Simulation summary

According to r2SCAN, LaMgNi2 (Pnma) has an interband contribution to ε2 at 0.5 eV of 62, an interband contribution to ε2 at 0.75 eV of 50, an interband contribution to ε2 at 1 eV of 41, an interband contribution to ε2 at 1.25 eV of 35, an interband contribution to ε2 at 1.5 eV of 27 and an interband contribution to ε2 at 2 eV of 22.
At the r2SCAN level, tetragonal V4Ga2N (I41/amd, tetragonal) shows a net magnetization of 0.32 T and a spin polarisation at the Fermi level of -15 %.
According to r²SCAN+rVV10 shifted to the HSE06 gap, rhombohedral Ba2AgO2Cl (R-3m, rhombohedral) has a RI (long-wavelength limit) of 1.87, a high-frequency dielectric constant of 3.51, an index of refraction n for 589 nm light of 1.93, a Δn(λ → ∞) of 0.036, a Δn at 589 nm of 0.047 and an Abbe's number of 22.
At the r2SCAN level, tetragonal YZnAl3 (I4mm, tetragonal) shows a bulk modulus of 84 GPa.
According to r²SCAN+rVV10, W2MoSe2S4 (P3m1) has a valence-band hole effective mass within the ab plane of 0.63 m_e and a c-axis hole mass mh,c of 4.1 m_e.
According to r2SCAN, tetragonal ScPt5Ga (P4/mmm, tetragonal) has a maximum ρλ over the transport axes of 17.5 ×10⁻¹⁶ Ω m².
At the r2SCAN level, trigonal AcMnPtO6 (P312, trigonal) shows a Mn-site μ_spin magnitude (incl. SOC) of 2.41 Bohr magnetons, a Pt-site μ_spin magnitude (incl. SOC) of 0.23 Bohr magnetons and a total spin moment (SOC included) of 2.13 μB per formula unit.
According to r2SCAN, monoclinic KZrVO5 (C2/c, monoclinic) has a computed E_gap of 2.81 eV.